Simulation summary

At the ωB97M-V//ωB97X-D3(BJ) level, gaseous MoHF3⁻ (anion of: trifluorohydridomolybdenum) shows a GS spin multiplicity of 4.